Simulation summary

At the LAK level, ordered Hf$_{0.6}$Zr$_{0.4}$N in C2/m (on the lattice of Hf3Nb2N5) shows a density of states within about 0.2 eV of the Fermi level of 0.290 states/eV per atom.
At the PBEsol+D3(BJ) level, CClN in Pmmn (at 4.5 GPa) shows a hole mass (harmonic mean over directions) of 1.654 m_e.
According to PBEsol, Cs2UO2Br4 in C2/m has an elastic Debye temperature of 102.1 K.
At the r2SCAN level, Fe$_{2}$TeS$_{6}$ in P4$_{2}$/mnm (at 20 GPa) shows a volume of 15.7 Å³/atom.
According to vdW-DF-C09, Ga2Al4As3Bi3 in P3m1 (remark: doubtful: it includes the strain energy of another functional's geometry) has a formation energy of -0.09 eV/atom.
At the rSCAN level, W2C in P-31m (+2% biaxial strain in the (11-20) plane) shows a density of states within about 0.2 eV of the Fermi level of 0.572 states/eV per atom, an energy relative to the unstrained cell of 18.46 meV/atom and a mean in-plane stress, positive in tension of 11.53 GPa.
According to HSE06, ordered Cd$_{0.5}$Zn$_{0.5}$Te$_{0.25}$S$_{0.75}$ in Cm has a computed smallest direct gap of 1.815 eV and a hole mass (harmonic mean over directions) of 0.333 m_e.
According to PBEsol, BaBiPO$_{6}$ in P312 has a computed smallest direct gap of 1.534 eV.